Computed values

## TiPt (No. 62), (001)-oriented surface, film thickness 8.2 Å
DFT-PBEsol results
surface energy: 2.18 J m-2

## NbVAl6 (P4/mmm), Ti substituting for V, 1 in 4
hybrid DFT (HSE06) results
D(E) averaged from about 0.4 eV below to about 0.4 eV above EF: 0.185 states/eV per atom